Computed values

low-density non-crystalline InGaZnO₄ (mass density 5.24 g/cm³), Ga atom (bonded to 5 O at 1.84 to 2.29 Å), defect-free, melt-quenched sample 3 | r²SCAN (remark: such values missed their lab check; a learned potential made the glass) | quadrupole coupling C_Q of ⁷¹Ga -8.7 MHz | field-gradient asymmetry η 0.84